Simulation summary

At the DFT (PBEsol) level, grain boundary diffusion of Ag along the Σ5 (310)[001] symmetric tilt grain boundary in fcc Rh (remark: the same calculation in r2SCAN missed its lab check) shows a migration barrier of the pair of substitutional Ag and a vacancy on Rh sites (along [001]) of 1.46 eV and a migration barrier of the pair of substitutional Ag and a vacancy on Rh sites (along [1-30]) of 1.51 eV.